Compound; Case; Theory; Remark; Result
hydroxylated wurtzite ZnO(0001), with 5.6 bridging OH per nm²; "surface O atom (bonded to H and 2 Zn; accepting an H bond from O, donating an H bond to O; 0.3 Å above the adsorbate-free surface's top heavy atom) beside reacted acetic acid (split into C2H3O2 (on Zn) and H (on O)), coverage 0.92 per nm²"; r2SCAN on r2SCAN+rVV10 geometries; "the slab has an unscreened polarization field; other products may be lower"; "Bader charge on O in the ground state -1.33 e; Bader atomic charge q(O) in the core-hole final state, hole charge counted -0.82 e"
SiO₂(101) (α-cristobalite, single SiOH: 4.9 nm⁻²); "O atom (in C4H10AlO4; bonded to 2 O) of the adsorbed product of the step O-AlMe(OiPr)* + O3 → O-AlMe(OCMe2-OOOH)* (earlier: AlMe2(OiPr) monomer binds at O-H and loses Me as CH4), areal coverage of 0.61 per square nanometer"; r2SCAN on r2SCAN+rVV10 geometries; the product may have lower forms; Bader charge on O in the ground state -0.07 e